First-principles data

ordered Hf₀.₅Zr₀.₅O₂ in Pc, vacancy–H complex (V_{O}–Hᵢ), on the O site with 1 Hf + 2 Zr neighbours at a mean 2.11 Å, net spin 1 μB at charge -2 and 0 μB at charge -3; DFT (r2SCAN) (remark: one charge would lose its carrier to a band; the host also self-traps holes; such energies were too low in their lab check); E_em^vert (h⁺ capture, initial q = -3) 3.68 eV